Computed values

the reaction Ti(CH3)2Cp2* → Ti(cyclo[CCHCHCHCH])(CH3)2(Cp)* + H* on Al-terminated Al3Ti(110) precovered with 2.7 CH3CH(CH2)CH3 per nm², 1.87 nm² cell by rev-vdW-DF2 (remark: this method missed its lab check on clean surfaces' barriers; the barrier may be too high, as the path starts above the reactants' lowest state) -> transition-state energy referenced to the vapour-phase reactant 0.76 eV